First-principles data

- oxygen vacancy with incorporated hydrogen near the interface between amorphous Al2O3 and the amorphous InGaZnO4 beneath it, 1.4 Å into the a-Al2O3 from interface 2: TASK (remark: one site in one model; shallow levels aren't counted; the passivant doesn't stay bonded at the defect; includes a wider rearrangement of the stack; its depth differs with its charge) thermodynamically stable charge state with E_F at the valence band maximum of amorphous InGaZnO4 3 e, stable charge q with the Fermi energy at the amorphous InGaZnO4 conduction-band edge 1 e
- methylated a-SiO2 (SiOCH model) with 2.8 Si-CH3 and 1.4 OH per nm², reaction ethanedithiol → C2H5S2* + H* (by S-H scission, opening one of the surface's Si-O bonds; ethanedithiol = 1,2-ethanedithiol), in-plane cell area 1.45 nm², pressure of the gas 10 Pa: transition-state theory on rev-vdW-DF2//r2SCAN+rVV10 (remark: this method missed its lab check on sticking probabilities; one patch of a glass that a learned potential made; the product can fall back, so it assumes a further step that takes 1 s; the slab may have a lower form) log10 of the site-normalised net rate (s⁻¹) at 150 °C, parallel reactions not considered -12.7, log10 of the site-normalised net rate (s⁻¹) at 250 °C, parallel reactions not considered -12.9, log10 of the site-normalised net rate (s⁻¹) at 350 °C, parallel reactions not considered -13.0, log10 of the site-normalised net rate (s⁻¹) at 450 °C, parallel reactions not considered -13.0